Q: What does r2SCAN+U give for F6MnZn2 in R3?
A: The mean Bader basin volume (Zn) is 8.8 Å³, the mean Bader basin volume (Mn) is 10.2 Å³ and the mean Bader basin volume (F) is 14.5 Å³.

Q: What does r2SCAN+U give for CrIn2O6V in R3?
A: The mean Bader basin volume (In) is 11.9 Å³, the mean Bader basin volume (Cr) is 7.8 Å³, the mean Bader basin volume (V) is 7.9 Å³ and the mean Bader basin volume (O) is 12.0 Å³.

Task: estimate the DFT (r2SCAN) result for Ag2CuZn4 in P1.
Answer: mean Bader basin volume (Cu) 13.6 Å³, mean Bader basin volume (Ag) 17.4 Å³ and mean Bader basin volume (Zn) 13.4 Å³

Q: What does DFT (r2SCAN) give for PtRh5V2 in Amm2?
A: The mean Bader basin volume (V) is 9.0 Å³, the mean Bader basin volume (Rh) is 14.8 Å³ and the mean Bader basin volume (Pt) is 16.9 Å³.

Q: What does r2SCAN+rVV10 give for CsErI6Sn in P312?
A: The mean Bader basin volume (Cs) is 41.5 Å³, the mean Bader basin volume (Er) is 16.5 Å³, the mean Bader basin volume (Sn) is 25.1 Å³ and the mean Bader basin volume (I) is 55.2 Å³.

Task: estimate the DFT (r2SCAN) result for La2MgPd4Sn3 in P-4m2.
Answer: mean Bader basin volume (La) 23.8 Å³, mean Bader basin volume (Mg) 7.1 Å³, mean Bader basin volume (Pd) 25.0 Å³ and mean Bader basin volume (Sn) 23.4 Å³

Task: estimate the r2SCAN+rVV10 result for C12H2AgCl2N4 in P2/c.
Answer: mean Bader basin volume (Ag) 18.4 Å³, mean Bader basin volume (C) 9.0 Å³, mean Bader basin volume (N) 18.2 Å³, mean Bader basin volume (H) 5.3 Å³ and mean Bader basin volume (Cl) 25.8 Å³

Task: estimate the r2SCAN+rVV10 result for Br6Cs2Li2Sr in C2/m.
Answer: mean Bader basin volume (Cs) 41.7 Å³, mean Bader basin volume (Li) 4.1 Å³, mean Bader basin volume (Sr) 19.2 Å³ and mean Bader basin volume (Br) 47.4 Å³

Q: What does DFT (r2SCAN) give for Al18Mg3Ta2 in Fd-3m?
A: The mean Bader basin volume (Mg) is 7.3 Å³, the mean Bader basin volume (Ta) is 29.8 Å³ and the mean Bader basin volume (Al) is 17.6 Å³.

Task: estimate the DFT (r2SCAN) result for La3Mg2Sn4 in C2/m.
Answer: mean Bader basin volume (La) 26.1 Å³, mean Bader basin volume (Mg) 7.7 Å³ and mean Bader basin volume (Sn) 41.6 Å³

Task: estimate the r2SCAN+rVV10 result for C11H14N4O7 in P-1.
Answer: mean Bader basin volume (C) 8.4 Å³, mean Bader basin volume (H) 5.6 Å³, mean Bader basin volume (O) 16.0 Å³ and mean Bader basin volume (N) 7.7 Å³

Q: What does DFT (r2SCAN) give for PdRuZr6 in I4/mmm?
A: The mean Bader basin volume (Zr) is 19.3 Å³, the mean Bader basin volume (Ru) is 24.4 Å³ and the mean Bader basin volume (Pd) is 22.3 Å³.